F1 O2 Rb1 Se1 [Pnma]; hybrid DFT (HSE06); calculated band gap: 3.92 eV
Ag1 Bi1 Cr2 O8 [I-4]; HSE06+D3; calculated band gap: 2.68 eV
Br1 I1 Tl1 [I4/mmm]; hybrid DFT (HSE06); calculated band gap: 2.33 eV
Ca4 O5 Zn1 [I4/m]; hybrid DFT (HSE06); calculated band gap: 4.81 eV
SrNb8O14 [Pbam]; hybrid DFT (HSE06); calculated band gap: 0.92 eV
silver metagermanate (Ag2GeO3) [P212121]; G0W0 with spin-orbit coupling; calculated band gap: 1.58 eV [experimental value: Ag2GeO3 (phase not stated): band gap = 1.8 eV]
Bi2 Cd1 O2 Se2 [P42/nmc]; r2SCAN+rVV10; calculated band gap: 1.42 eV
Bi1 F1 Nb2 O6 [Imma]; G0W0 with spin-orbit coupling; calculated band gap: 3.13 eV
scandium(III) sulfate (Sc2(SO4)3) [R-3c]; hybrid DFT (HSE06); calculated band gap: 6.55 eV
weberite-type La3TaO7 [Cmcm]; hybrid DFT (HSE06); calculated band gap: 5.03 eV [experimental value: band gap = 4.6 eV (orthorhombic weberite)]
Ga1 In1 S2 Se1 [Cmc21]; DD-r2SCANH with spin-orbit coupling; calculated band gap: 2.78 eV
CaFe3Ti4O12 [Im-3]; hybrid DFT (HSE06); calculated band gap: 2.17 eV
Cs2 S7 Sb4 [C2/c]; hybrid DFT (HSE06); calculated band gap: 2.27 eV
Ge3 Pb1 Te4 [R3m]; hybrid DFT (HSE06); calculated band gap: 0.86 eV
Cl1 Sb1 Te1 [P3m1]; hybrid DFT (HSE06); calculated band gap: 1.66 eV
half-Heusler TiPtSn, start: r²SCAN; GW (G0W0 from r2SCAN); calculated band gap: 0.99 eV